DFT results

r2SCAN + T-matrix and Boltzmann transport gives Ge at the P position (Ge_P) in cubic aluminum phosphide (defect charge -1, concentration 1e20 cm⁻³, carrier-phonon scattering not included) (remark: this method missed its lab check on dopants that give free carriers) a mean rate of pure mass-difference scattering of phonons by defects at 1 THz of 0.086 ns⁻¹, a mean rate of pure mass-difference scattering of phonons by defects at 1.5 THz of 0.53 ns⁻¹, a mean rate of pure mass-difference scattering of phonons by defects at 2 THz of 2.3 ns⁻¹, a mean rate of pure mass-difference scattering of phonons by defects at 3 THz of 36 ns⁻¹, a mean rate of pure mass-difference scattering of phonons by defects at 4 THz of 57 ns⁻¹ and a mean rate of pure mass-difference scattering of phonons by defects at 6 THz of 29 ns⁻¹.
RPBE predicts that O_i at the Σ3 (111)[1-10] STGB in CsCl-type RhAl (0.61 nm² per solute atom) (remark: not checked against measurements; the fracture surfaces are metastable) has a ΔW_sep per solute atom (Rice-Wang), solute at the most stable site of either fracture surface, negative for embrittlement of -1.92 eV.
LAK on r2SCAN geometries gives an O atom (bonded to 1 In and 3 Zn; 3.26 Å from the defect) at interstitial H (charge -1; as H on metal; nearest metals In at 1.9 Å, Ga at 2.0 Å, Zn at 2.6 Å, Ga at 3.1 Å and Zn at 3.4 Å) in amorphous InGaZnO4 (remark: such values missed their lab check; a learned potential made the glass; usually not the lowest form at this charge) an electric quadrupole coupling constant C_Q of the O-17 nucleus of 1.14 MHz.
DFT-PBEsol gives the B20 CoSi(001) / 7 atomic planes of Ti-terminated rock-salt TiN(111) / B20 CoSi(001) junction (listed from the bottom up, matched at 5:12:5 surface cells, strained by up to 2.4%, each crystal's close-packed rows turned from the last one's by 7° then 7°) (remark: the same calculation in r2SCAN missed its lab check; an idealized interface) a Wa, TiN/overlying CoSi interface of 4.21 J m-2.
HSE06 + Boltzmann transport with a constant mean free path gives L12 LaTl3 (Pm-3m, #221) (r2SCAN-relaxed structure) (remark: the same calculation in r2SCAN missed its lab check; the mean Hall coefficient's sign depends on the scattering that is assumed) an ordinary Hall coefficient for ωcτ ≪ 1 at 295 K (RH < 0 for electrons) of 1.62 ×10⁻¹⁰ m³/C.
ωB97X-D3(BJ) predicts that the transition state of the gas-phase reaction Si(CH3)3(NHSi(CH3)3) + Si(OH)(OSiH3)3 → Si(OH)(CH3)3 + Si(CH3)3(NHSi(OSiH3)3) (singlet path; second reactant: a molecular model of a lone silanol; surface modeled: silica) has a r(Si–N) for the bond being formed of 1.80 Å and a Mayer bond order (MBO) of the Si–N bond being formed of 0.89.
ωB97M-V//ωB97X-D3(BJ) gives gaseous GeCl3(dmae) (name: trichloro(2-dimethylaminoethoxy)germane) (remark: not checked against measurements) a VIE of 10.26 eV, an adiabatic ionisation energy to the rearranged cation of 7.81 eV, an adiabatic EA with rearrangement of the anion of 1.54 eV and a vertical detachment energy (VDE) of the structurally rearranged anion of 3.11 eV.
HSE06+D3(BJ)//r2SCAN+rVV10 predicts that a 4-atom Cu cluster on bare bixbyite In2O3(111) (non-reacted adsorption configuration) (remark: the same calculation in r2SCAN+rVV10 missed its lab check) has an energy of the heaped or upright form less the flat-lying form of -0.35 eV.
DFT (r2SCAN) predicts that Co on Mg's site in MgO (Fm-3m) (in its lowest form at each charge) (remark: the supercell may bias an open shell's anisotropy; not checked against measurements) has an elastic dipole P at charge -1, Fermi level at the valence band maximum, with Pij = P δij (positive for expansion of the host) of 3.3 eV.
CCSD(T)//ωB97X-D3(BJ) gives gas-phase BaI2 fragmenting into BaI and atomic iodine (remark: not checked against measurements) a ΔE_diss(0 K) of 3.72 eV.
PBEsol + Landauer transport gives the Σ31 (7-32)[11-2] symmetric tilt grain boundary in CsCl-type NiAl (remark: the same calculation in r2SCAN missed its lab check on pure metals' clean boundaries; a lower structure may exist) a specific resistance of 0.508 fΩ m², an average probability of electron reflection of 34.3 % and an area-normalised Landauer conductance, G/A of 0.6747 ×10¹⁵ S/m².
hybrid DFT (HSE06) gives N on O's site in amorphous In-Ga-Zn oxide (In:Ga:Zn = 5:1:6) (at an O site originally bonded to Zn at 1.94 Å, Zn at 1.97 Å, Zn at 2.03 Å, In at 2.10 Å) (remark: a learned potential made the glass; not checked against measurements, and a related check on crystals missed; a single hole may be bound too weakly; one site in one model) a (+/0) thermodynamic transition level below the conduction band edge of 0.38 eV, a (0/-) thermodynamic transition level below the conduction band edge of 0.43 eV, a (+/0) thermodynamic transition level above the valence band edge of 1.73 eV and a (0/-) thermodynamic transition level above the valence band edge of 1.68 eV.